DFT results

Q: What does TASK give for interstitial H near the interface of nitrided SiO2 on 4H-SiC(11-20) (6.8 Å into the 4H-SiC from interface 2, bonded to 1 C at charge +1, bonded to 4 Si at charge -1) (remark: one site in one model; the same calculation in HSE06 missed its lab check)?
A: The thermodynamic charge-state transition energy (+1/-1) measured from the valence band top of 4H-SiC is 1.48 eV.